Pb2SnSe2Te in P-3m1, +4.5% biaxial strain in the (10-10) plane | r2SCAN (remark: doubtful: the gap is so narrow that the bands may be crossed or inverted) | computed smallest direct gap 0.477 eV
TiPtAg in P4/nmm | N12 | density of states within about 0.2 eV of the Fermi level 0.490 states/eV per atom
SnNiAuIn in P3m1, no. 156 | PET-OMat-S (machine-learned potential) (remark: without LO-TO splitting) | top optical phonon 215 cm-1
InNaRb2I4 in P2/m, no. 10, +1.5% biaxial (100) strain at constant perpendicular cell length | r2SCAN+D3(BJ)-ATM | computed smallest direct gap 3.267 eV
RbCd2BO3Cl2 in R32 | r2SCAN | density 3.184 g/cm³ | mean distance to the nearest neighbour 2.011 Å | lattice constant a 5.247 Å | lattice constant c 28.88 Å | mean distance from Cl to its nearest neighbour 2.456 Å
Sn2Cu2ZrY in P-6m2, no. 187 | SOGGA11 | energy of formation -0.64 eV/atom
Ba2SeH2 in I4/mmm, no. 139, (100)-plane biaxial strain: -1% | HSE06 | lattice constant c 13.70 Å | density 4.950 g/cm³ | mean distance to the nearest neighbour 2.788 Å | shortest distance from Ba to its first shell of neighbours 2.615 Å | longest distance from Ba to its first shell of neighbours 2.626 Å | strain normal to the (100) plane 0.392 %
CuPdLa2Ge2 in P-6m2, no. 187, uniaxial strain ε = +1.6% along [1-100] | SevenNet-0 (machine-learned potential) | energy relative to the unstrained cell 1.060 meV/atom | uniaxial stress, positive in tension 0.944 GPa